First-principles data

- Pca2₁ HfO₂ with 12.5% Sc on cation sites, compensated by vacancies on 3.12% of O sites, at zero stress, one Hf₂₈Sc₄O₆₂ SQS realization, spatially uniform switching, roles of polar and spacer layers exchanged: HSE06 on r²SCAN+rVV10 geometries computed energy gap (at the transition state) 5.58 eV
- layered hexagonal (held flat) AlN with In on 25% of the cation sites, with the dopants filling adjacent basal planes in turn, stress-free, Al36In12N48 cell: DFT-PBEsol (remark: the same calculation in HSE06 missed its lab check) computed energy gap (counting any defect levels) 2.20 eV
- antipolar Pbca ZrO₂ co-doped with 6.25% Gd and 3.12% Ti on the cation sublattice and charge-compensated by 1.56% vacancies on the O sublattice, zero stress, one Zr₂₉Gd₂TiO₆₃ special quasirandom structure (SQS): HSE06 on r²SCAN+rVV10 geometries (remark: not checked against measurements; 4f levels left out) computed energy gap (counting any defect levels) 4.87 eV
- wurtzite ZnO doped with 8.33% Be on the cation sites, zero stress, one Zn₄₄Be₄O₄₈ special quasirandom structure (SQS): r²SCAN+rVV10 (remark: the same calculation in HSE06 missed its lab check) computed energy gap (counting any defect levels) 1.47 eV
- monoclinic (P21/c) HfO₂ where La and Ce occupy 6.25% and 3.12% of the cation sites and compensating vacancies occupy 1.56% of the O sites, zero stress, one Hf₂₉La₂CeO₆₃ special quasirandom structure (SQS): HSE06 on r²SCAN+rVV10 geometries (remark: not checked against measurements) computed energy gap (counting any defect levels) 3.59 eV
- polar orthorhombic (Pca21) ZrO2 with La on 6.25% of the cation sites, Ge on 3.12% of the cation sites and compensating vacancies on 1.56% of the O sites, stress-free, one quasi-random Zr29La2GeO63 cell, uniform polarization reversal with oxygen crossing the cation planes, through Pbcm: HSE06 on r²SCAN+rVV10 geometries computed energy gap (at the transition state) 4.91 eV
- polar orthorhombic (Pca21) HfO2 with Ni on 3.12% of the cation sites and compensating vacancies on 1.56% of the O sites, stress-free, one quasi-random Hf31NiO63 cell: DFT-HSE06 (remark: not checked against measurements) computed energy gap (counting any defect levels) 4.64 eV
- 180-degree domain wall lying in (010) in ferroelectric Pca21 HfO₂, keeping the tetragonal pattern, polar layers in register, biaxial ε = -2% transverse to the polar axis: r²SCAN+rVV10 (remark: not checked against measurements) computed energy gap (of a single domain, on the supercell's k-mesh) 4.97 eV, computed energy gap (with the walls, on the supercell's k-mesh) 4.86 eV, VBM position relative to the single-domain VBM 0.13 eV, CBM relative to the single-domain CBM 0.02 eV
- SrTiO₃ perovskite, pseudomorphic (110) layer, equibiaxial strain +0.5%, crystal symmetry P1: DD-PBE0 on r²SCAN+rVV10 geometries (remark: not checked against measurements; its symmetry isn't settled) computed energy gap 3.43 eV
- P21/c monoclinic phase of HfO₂ with Mg dopants at 3.12% of cation sites and charge-neutralizing O vacancies at 1.56% of sites, epitaxially strained to the (111) plane of the polar phase at 0% biaxial strain, in its own lowest-energy orientation, single Hf₃₁MgO₆₃ SQS: HSE06 on r²SCAN+rVV10 geometries (remark: not checked against measurements; the monoclinic phase is strongly distorted) computed energy gap (counting any defect levels) 5.61 eV
- polar Pca2₁ phase of ZrO₂ with 6.25 cat.% Ge, -1% biaxially strained (111) film, disorder represented by a single Zr₃₀Ge₂O₆₄ SQS, concerted polarization flip along the tetragonal pathway: HSE06 on r²SCAN+rVV10 geometries computed energy gap (at the transition state) 5.61 eV
- orthorhombic antipolar ZrO₂ (space group No. 61, Pbca) containing scandium on 6.25% of its cation sites and charge-balancing oxygen vacancies on 1.56% of its O sites, epitaxially strained to the (001) plane of the polar phase at 0% biaxial strain, in its own lowest-energy orientation, single Zr₃₀Sc₂O₆₃ SQS: HSE06 on r²SCAN+rVV10 geometries (remark: not checked against measurements) computed energy gap (counting any defect levels) 4.98 eV